Compound & System & Theory & Remark & Mean effective coordination number of Sm & Mean bond length of Sm [Å] & Mean Bader charge of Sm [e] & Shortest distance from Sm to Sm [Å] & Shortest distance from Sm to O vacancy [Å] & Mean change in the bond vectors far from the dopants [Å] \\
\hline
t-HfO$_2$ (101) slab in vacuum (P42/nmc, 6 cation layers) & indexed on a 3.6 × 3.6 × 5.2 Å cell, bare, doped with 2 Sm for Hf and 1 O vacancy per 45 Å² cell, dopants in the outermost cation layer & r²SCAN+rVV10 & not checked against measurements; the doped film is only metastable & 6.45 & 2.377 & 2.16 & 3.52 & 4.06 & 0.02 \\